Al(N(CH<sub>3</sub>)<sub>2</sub>)3(ads) on NiAl(100) (Al termination) / detailed balance with unit sticking on rev-vdW-DF2 (remark: this method missed its lab check on binding energies) / log10 of the thermal desorption rate constant k<sub>des</sub> in s⁻¹ at 200 °C -16.4 / log10 of the thermal desorption rate constant k<sub>des</sub> in s⁻¹ at 300 °C -10.2 / log10 of the thermal desorption rate constant k<sub>des</sub> in s⁻¹ at 400 °C -5.9
AlH<sub>3</sub>* on Al-terminated D0₂₃ (tI16) ZrAl<sub>3</sub>(110) / detailed balance with unit sticking on optB88-vdW//rev-vdW-DF2 (remark: the same calculation in rev-vdW-DF2 missed its lab check on binding energies) / log10 of the thermal desorption rate constant k<sub>des</sub> in s⁻¹ at 200 °C -5.2 / log10 of the thermal desorption rate constant k<sub>des</sub> in s⁻¹ at 300 °C -1.4 / log10 of the thermal desorption rate constant k<sub>des</sub> in s⁻¹ at 400 °C 1.2
Al(N(CH3)2)2(acac) adsorbed on Al/Cu-terminated η2-CuAl(001) (axes b < c < a), acac: acetylacetonate / detailed balance with unit sticking on rev-vdW-DF2 (remark: this method missed its lab check on binding energies) / log10 of the thermal desorption rate constant k<sub>des</sub> in s⁻¹ at 200 °C -11.4 / log10 of the thermal desorption rate constant k<sub>des</sub> in s⁻¹ at 300 °C -5.6 / log10 of the thermal desorption rate constant k<sub>des</sub> in s⁻¹ at 400 °C -1.6
AlCl2F* on Al-terminated Ni2Al3(10-11) / detailed balance with unit sticking on optB88-vdW//rev-vdW-DF2 (remark: the same calculation in rev-vdW-DF2 missed its lab check on binding energies) / log10 of the thermal desorption rate constant k<sub>des</sub> in s⁻¹ at 200 °C -10.7 / log10 of the thermal desorption rate constant k<sub>des</sub> in s⁻¹ at 300 °C -6.0 / log10 of the thermal desorption rate constant k<sub>des</sub> in s⁻¹ at 400 °C -2.6